Simulation summary

rev-vdW-DF2 run on a-InGaZnO4 (6.9 OH/nm²), band of the O-H stretch of weakly hydrogen-bonded OH bonded to Ga (one mode per cell) at the reacting site before the step O-H* + MoO2Cl2 → O-MoO2Cl* + HCl, cell area 1.2 nm² (remark: such values missed their lab check in r2SCAN+rVV10; one small patch, and a learned potential made the glass) finished: harmonic frequency = 3661 1/cm
harmonic transition-state theory on rev-vdW-DF2 run on reaction Cu(Me-amd)* → Cu(CH3NC(CH3)NCH2)* + H* on Al-terminated θ-CuAl2(001) precovered with 6.2 C2H5 per nm², 1.46 nm² cell, Me-amd: N,N'-dimethylacetamidinate (remark: this method missed its lab check on clean surfaces' barriers; the surface itself rearranges; the layer rearranges into a higher form than its reference, and a lower one may exist; the layer has a lower arrangement that the search missed; may be too fast, as any rise to the separated fragments isn't counted) finished: log10 of the forward rate constant in s⁻¹ at 200 °C = -1.8, log10 of the forward rate constant in s⁻¹ at 300 °C = 0.7, log10 of the forward rate constant in s⁻¹ at 400 °C = 2.5
HSE06-D3(BJ) on r2SCAN+rVV10 geometries run on one Ne atom on free-standing graphene with a 16-atom hole (four rings, fused as in pyrene) whose 10 rim atoms are replaced by O (remark: r2SCAN+rVV10 missed its lab check on the few such cases measured) finished: E_ads (physisorption, negative = bound) = -0.030 eV
HSE06 run on HZO in Pc, nearest-neighbor Si_{Hf}–Mg_{Hf} pair, polar orthorhombic phase, Hf and Zr in alternate (001) planes, charge -1, spin 1/2, about C1 symmetry, nucleus: Hf with 7 O at 2.08 to 2.22 Å, 3.51 Å from the atom with the most spin (remark: this charge is never the stable one; the isotropic part lacks core polarization) finished: isotropic hyperfine coupling constant of ¹⁷⁷Hf = -6.93 MHz, ¹⁷⁷Hf dipolar HFC A_dip (A∥ = A_iso + 2A_dip) = 0.19 MHz
LAK on r2SCAN geometries run on amorphous In-Ga-Zn oxide (In:Ga:Zn = 3:2:1), Ga atom (neighbours O at 1.84, 1.87, 1.87 and 1.89 Å; nearest metal Ga at 3.15 Å; 1.72 Å from the defect) at an O vacancy (charge +2; the missing O was bonded to 1 In and 2 Ga; nearest metals Ga at 1.7 Å, In at 2.4 Å, Ga at 2.9 Å, Ga at 3.0 Å and In at 3.4 Å) (remark: such values missed their lab check; a learned potential made the glass; includes a lasting rearrangement of the glass; the sign means little, as η is near 1) finished: ⁷¹Ga quadrupole coupling constant (C_Q) = -9.4 MHz, electric-field-gradient (EFG) asymmetry η = 0.94
r2SCAN+rVV10 run on GaN(10-10) with NH2 and H coadsorbed one per site on all first-layer Ga and N atoms respectively, gain peak (mostly the umbrella of CH3 bonded to Si) in the infrared difference spectrum (after less before, reacting groups only, field normal to the surface, 20 cm-1 line width) of the step N-H* + SiMe3(NMe2) → N-SiMe3* + HNMe2, cell area 1.0 nm² (remark: the product may have lower forms) finished: harmonic frequency = 1261 1/cm
HSE06 run on Si on Se's site in free-standing monolayer 1T-SnSe2 (remark: the carrier is lower when delocalised; one charge is never the lowest in HSE06 (negative U); such values missed their lab check) finished: transition level ε(−/2−) measured from the VBM = 2.04 eV, transition level ε(−/2−) measured down from the CBM = -0.52 eV, charge-state transition energy E(-1/-2) on the absolute vacuum scale = -4.54 eV
r²SCAN run on amorphous In-Zn oxide (In:Zn = 2:1), O atom (bonded to 3 In; 3.34 Å from the defect) at an O vacancy with one H 3.1 Å away (charge -1; as H on metal; the missing O was bonded to 3 In; the metals nearest to the vacant site are In at 1.5 Å, In at 2.1 Å, In at 2.4 Å, Zn at 2.4 Å and In at 3.6 Å) (remark: such values missed their lab check; a learned potential made the glass; it may ionize in a larger cell; metals trap two of the electrons, and in HSE06 such forms are almost never as stable as charge +1; includes a lasting rearrangement of the glass) finished: ¹⁷O quadrupolar coupling constant C_Q = 3.85 MHz, electric-field-gradient (EFG) asymmetry η = 0.55
HSE06 run on galena (lead(II) sulfide) in Fm-3m, P_{i} defect (remark: a lower state may be missing; spin-orbit coupling matters here, and is left out; this method missed its lab check) finished: transition level ε(3+/−) measured from the VBM = 0.44 eV, transition level ε(3+/−) measured down from the CBM = 0.37 eV
rev-vdW-DF2 run on AlCl2F adsorbed on Al-terminated NiAl(100) finished: shortest aluminum-aluminum bond from adsorbate to surface = 2.51 angstrom, nearest-neighbour Cl_ads–Al_surf distance = 2.36 angstrom, nearest-neighbour F_ads–Al_surf distance = 1.86 angstrom, maximum Al-Cl bond length within the adsorbate = 2.38 angstrom, Al-F bond length of the adsorbed species = 1.87 angstrom
HSE06 run on trivalent Si (one dangling bond, neighbors Ge, O and Si) near the interface between SiO2 and (001)-oriented Si0.5Ge0.5 epitaxially strained to Si, 0.7 Å into the Si0.5Ge0.5 from interface 2, total charge 0, reaction: Si-H → bare Si + H on a nearby anion (remark: one path at one site in one model; this method missed its lab check) finished: forward reaction barrier = 3.21 eV, backward barrier = 0.66 eV, energy difference between final and initial states, E_f − Ei = 2.55 eV
LC-ωPBE-D3(BJ)/SMD//B3LYP-D4 with no outer waters run on aqueous conversion of [Sr(C3H2O4)(H2O)7] (square antiprismatic, singlet, ligand bound by 1 carboxyl O) to [Sr(C3H2O4)(H2O)6] (capped trigonal prismatic, singlet, ligand bound by 1 carboxyl O), balanced by liquid water; ligand, in any protonation state: malonate (remark: not checked against measurements) finished: standard Gibbs energy change at 25 °C = 0.2 kJ/mol
B3LYP-D4/C-PCM run on the third transition state in the aqueous oxidation of the Ge-Ge bond of GeH(GeH3)(OH)-GeH3 (a cluster model of germanium) by H2SO5, 3 further explicit waters, etchant at 1 mol/L, its parts already together, multistep oxidation; at this point: 2 Ge-O bonds form, Ge-Ge breaks and O-O breaks finished: Ge-Ge bond distance (bond to the leaving group) = 2.557 angstrom, absolute value of the imaginary frequency = 494 1/cm, d(Ge–O) of the forming bond = 2.968 angstrom, angle of the bond being formed to the leaving-group bond = 140 degrees
LAK on r2SCAN geometries run on amorphous In-Ga oxide (In:Ga = 2:1), O atom (bonded to 2 In and 1 Ga; 3.18 Å from the defect) at interstitial H (charge +1; as a hydroxyl; nearest metals Ga at 2.3 Å, In at 2.4 Å, Ga at 2.6 Å, In at 3.0 Å and In at 3.4 Å) (remark: such values missed their lab check; a learned potential made the glass) finished: ¹⁷O quadrupolar coupling constant C_Q = 3.69 MHz
HSE06 ΔSCF on r2SCAN+rVV10 geometries run on bare monoclinic ZrO2(-111), N atom (bonded to 2 C and Ti, and to Zr of the surface; one of 2 alike) of intact adsorbed Ti(NMe2)4, coverage 0.75 per nm² (remark: its lab check passed, but had no case like this) finished: N 1s binding energy (referenced to the vacuum level of the adsorbate-free surface, calibrated to one measured line) = 402.73 eV
binary-encounter-Bethe (BEB) theory on Hartree-Fock orbitals with an ωB97M-V threshold run on gaseous IrCp(vtms), name: (cyclopentadienyl)(vinyltrimethylsilane)iridium (remark: not checked against measurements) finished: Maxwellian EII rate coefficient at kT_e = 2 eV = 1.8e-15 m³/s, Maxwellian EII rate coefficient at kT_e = 3 eV = 1e-14 m³/s, Maxwellian EII rate coefficient at kT_e = 5 eV = 5.4e-14 m³/s, Maxwellian EII rate coefficient at kT_e = 10 eV = 2.5e-13 m³/s